We ran r2SCAN on La3Mg2Al (space group P4/mmm) and found that its V<sub>zz</sub> at the Mg nucleus is 0.33 ×10²¹ V/m², its (V<sub>xx</sub> − V<sub>yy</sub>)/V<sub>zz</sub> at the Mg site is 0.00, its magnitude of e²qQ/h at the Mg site is 1.60 MHz, its position of the highest-frequency peak in the magnesium NQR spectrum is 0.479 MHz, its V<sub>zz</sub> at the Al nucleus is -1.48 ×10²¹ V/m² and its (V<sub>xx</sub> − V<sub>yy</sub>)/V<sub>zz</sub> at the Al site is 0.00.
When Mg<sub>2</sub>CrPt<sub>9</sub> (space group #123) is calculated with r2SCAN, the V<sub>zz</sub> at the Mg nucleus is -0.03 ×10²¹ V/m², the V<sub>zz</sub> at the Cr nucleus is 1.32 ×10²¹ V/m², the (V<sub>xx</sub> − V<sub>yy</sub>)/V<sub>zz</sub> at the Cr site is 0.70, the magnitude of e²qQ/h at the Cr site is 4.80 MHz and the position of the highest-frequency peak in the chromium NQR spectrum is 2.59 MHz.
When KGaGeO<sub>4</sub> (space group #159) is calculated with r2SCAN, the V<sub>zz</sub> at the K nucleus is -1.91 ×10²¹ V/m², the (V<sub>xx</sub> − V<sub>yy</sub>)/V<sub>zz</sub> at the K site is 0.00, the magnitude of e²qQ/h at the K site is 2.78 MHz, the position of the highest-frequency peak in the potassium NQR spectrum is 1.39 MHz, the V<sub>zz</sub> at the Ga nucleus is 1.96 ×10²¹ V/m² and the (V<sub>xx</sub> − V<sub>yy</sub>)/V<sub>zz</sub> at the Ga site is 0.00.
When CaRuF<sub>5</sub> (space group #15) is calculated with r2SCAN, the V<sub>zz</sub> at the Ca nucleus is -1.98 ×10²¹ V/m², the (V<sub>xx</sub> − V<sub>yy</sub>)/V<sub>zz</sub> at the Ca site is 0.13, the magnitude of e²qQ/h at the Ca site is 1.95 MHz, the position of the highest-frequency peak in the calcium NQR spectrum is 0.417 MHz, the V<sub>zz</sub> at the Ru nucleus is -18.1 ×10²¹ V/m² and the (V<sub>xx</sub> − V<sub>yy</sub>)/V<sub>zz</sub> at the Ru site is 0.61.
When AgMgCo<sub>2</sub>F<sub>8</sub> (space group #38) is calculated with r2SCAN+U, the V<sub>zz</sub> at the Ag nucleus is 20.7 ×10²¹ V/m², the (V<sub>xx</sub> − V<sub>yy</sub>)/V<sub>zz</sub> at the Ag site is 0.26, the V<sub>zz</sub> at the Mg nucleus is 0.141 ×10²¹ V/m², the (V<sub>xx</sub> − V<sub>yy</sub>)/V<sub>zz</sub> at the Mg site is 0.83, the magnitude of e²qQ/h at the Mg site is 0.679 MHz and the position of the highest-frequency peak in the magnesium NQR spectrum is 0.185 MHz.
When Cu<sub>2</sub>WTe<sub>4</sub> (space group #111) is calculated with r2SCAN+rVV10, the V<sub>zz</sub> at the Cu nucleus is 1.70 ×10²¹ V/m², the (V<sub>xx</sub> − V<sub>yy</sub>)/V<sub>zz</sub> at the Cu site is 0.93, the magnitude of e²qQ/h at the Cu site is 9.04 MHz, the position of the highest-frequency peak in the copper NQR spectrum is 5.13 MHz, the V<sub>zz</sub> at the W nucleus is -0.30 ×10²¹ V/m² and the (V<sub>xx</sub> − V<sub>yy</sub>)/V<sub>zz</sub> at the W site is 0.00.
We ran r2SCAN on La<sub>3</sub>Cu<sub>4</sub>Al<sub>4</sub> (space group #217) and found that its V<sub>zz</sub> at the La nucleus is -12.8 ×10²¹ V/m², its (V<sub>xx</sub> − V<sub>yy</sub>)/V<sub>zz</sub> at the La site is 0.00, its magnitude of e²qQ/h at the La site is 63.6 MHz, its position of the highest-frequency peak in the lanthanum NQR spectrum is 13.6 MHz, its V<sub>zz</sub> at the Cu nucleus is -0.76 ×10²¹ V/m² and its (V<sub>xx</sub> − V<sub>yy</sub>)/V<sub>zz</sub> at the Cu site is 0.00.
We ran r2SCAN on Ti2AgAl (space group P4/mmm) and found that its V<sub>zz</sub> at the Ti nucleus is 1.69 ×10²¹ V/m², its (V<sub>xx</sub> − V<sub>yy</sub>)/V<sub>zz</sub> at the Ti site is 0.00, its magnitude of e²qQ/h at the Ti site is 10.1 MHz, its position of the highest-frequency peak in the titanium NQR spectrum is 2.17 MHz, its V<sub>zz</sub> at the Ag nucleus is -6.66 ×10²¹ V/m² and its (V<sub>xx</sub> − V<sub>yy</sub>)/V<sub>zz</sub> at the Ag site is 0.00.